DFT results

1. TiCo₂Si, (110) thin film, around 8 Å in thickness: SOGGA (remark: doubtful) magnetic moment 0.0 μ_B/atom
2. (1 0 0) RbNa₂NiO₂ surface (space group #139), t_film = 4.6 Å: PBEsol magnetic moment 0.2 μ_B/atom
3. (1 0 0) Cs₂IrCl₄Br₂ surface (space group #139), t_film = 7.4 Å: N12 magnetic moment 0.1 μ_B/atom
4. Fe₃Al₂B₂ (space group #65): optB88-vdW magnetic moment 0.3 μ_B/atom
5. (0 1 0) Fe₃CoNi₆ surface (space group #11), t_film = 4.0 Å: r²SCAN+rVV10 magnetic moment 1.5 μ_B/atom
6. (112̄0) BaIrPtO₆ surface (space group #149), t_film = 10.6 Å: HSE06 magnetic moment 0.1 μ_B/atom
7. (1 1 0) Hf₂CrIn surface (space group #123), t_film = 11.5 Å: TASK magnetic moment 0.4 μ_B/atom
8. (1 1 0) Ni₄Cu surface (space group #87), t_film = 3.9 Å: r2SCAN magnetic moment 0.6 μ_B/atom
9. (101̄0) NiCu surface (space group #194), t_film = 8.6 Å: WC (remark: doubtful: the smearing may have much effect on the result) magnetic moment 0.0 μ_B/atom
10. CsMnInCl6 (space group P312), (11-20) surface, 13.1 Å film: optB88-vdW magnetic moment 0.6 μ_B/atom
11. MnAu8Cu2, (110) film, about 8 Å thick (on the ordered crystal's own axes), with Hg for the outermost Au: HSE06 magnetic moment 0.4 μ_B/atom
12. GdVO₄ (space group #88): PBEsol magnetic moment 1.2 μ_B/atom
13. LiVSi2O6 (space group C2/c), (001) surface, 4.9 Å film: r2SCAN magnetic moment 0.2 μ_B/atom
14. Co4Ni3 (space group Immm), (110) surface, 6.0 Å film: PBEsol magnetic moment 1.3 μ_B/atom
15. (1 1 0) CoCr₂Se₄ surface (space group #12), t_film = 3.4 Å: r2SCAN magnetic moment 1.0 μ_B/atom
16. Co₂PtNi₂, (101̄1) thin film, approximately 9 Å thick, indexed in the ordered unit cell, with Mn on the outermost Co sites: r2SCAN magnetic moment 1.4 μ_B/atom
17. (112̄0) RbCoBiCl₆ surface (space group #149), t_film = 13.4 Å: LDA magnetic moment 0.3 μ_B/atom
18. Pt₂Cu, (001) thin film, approximately 11 Å thick, with Ni on the outermost Pt sites: LDA magnetic moment 0.2 μ_B/atom
19. Mn₂Ir, (010) thin film, approximately 7 Å thick, with Pt on the outermost Ir sites: PBEsol (remark: doubtful) magnetic moment 1.2 μ_B/atom
20. (1 1 0) CoNiCu surface (space group #99), t_film = 6.9 Å: HISS magnetic moment 0.9 μ_B/atom
21. (1 1 0) MgNiN surface (space group #123), t_film = 11.0 Å: r2SCAN magnetic moment 0.3 μ_B/atom
22. VNbO4 (space group I41/a), (001) surface, 12.6 Å film: BEEF-vdW magnetic moment 0.3 μ_B/atom
23. (1 0 0) Fe₄Ni₅ surface (space group #139), t_film = 15.0 Å: PBEsol magnetic moment 1.6 μ_B/atom
24. CoCu₃Al (space group #107): HISS magnetic moment 0.4 μ_B/atom